DFT results

Al (#225), random substitution of aluminum by indium, 25.0 per 100 lattice sites / PBEsol (remark: a cell changed shape, which a film might not allow) / volumetric mass density 4.29 g cm⁻³ / ΔV/V_0 vs. the defect-free crystal with equal site count (uncertainty ≥ 0.5 percentage points) 16.9 %
Cu (#225), random substitution of copper by indium, 25.0 per 100 lattice sites / PBEsol (remark: the lattice partly rebuilt itself on relaxing; a cell changed shape, which a film might not allow) / volumetric mass density 8.94 g cm⁻³ / ΔV/V_0 vs. the defect-free crystal with equal site count (uncertainty ≥ 0.5 percentage points) 25.9 %
wurtzite ZnS with 50% Mg on the cation sublattice, stress-free, one quasi-random Zn24Mg24S48 cell / r2SCAN+rVV10 / crystallographic density 3.055 g cm⁻³ / effective frequency of polar phonons polarised perpendicular to c 311 1/cm / effective polar phonon frequency along c 303 1/cm
solid Os(C9H12)(acac)2 (C9H12 has SMILES C1=CC2CC=CC(C1)C2), molecular crystal, space group P-1, 2 formula units per primitive cell, hypothetical packing copied from the Ru analogue / rev-vdW-DF2 / dens. 1.942 g cm⁻³ / wavenumber of the lowest-lying optical phonon at the Brillouin zone center 20 1/cm
tetragonal (P42/nmc) ZrO2 with Nd on 6.25% of the cation sites and compensating vacancies on 1.56% of the O sites, clamped to the polar phase's (001) plane at 0% biaxial strain, in its own lowest orientation, one quasi-random Zr30Nd2O63 cell / r2SCAN+rVV10 / crystallographic density 6.080 g cm⁻³ / effective polar optical phonon frequency 216 1/cm
solid Pb(C12H28NP2Se2)2 (C12H28NP2Se2 has SMILES CC(C)P(=[Se])(N=P([Se-])(C(C)C)C(C)C)C(C)C), molecular crystal, space group C2/c, 4 formula units per primitive cell / rev-vdW-DF2 / dens. 1.882 g cm⁻³ / lattice parameter along the unique axis 9.401 Å
a-In-Si-Zn-O with an In:Si:Zn atomic ratio of 3:1:2 / r2SCAN (remark: a learned potential made the glass; this method missed its lab check) / density 5.81 g/cm³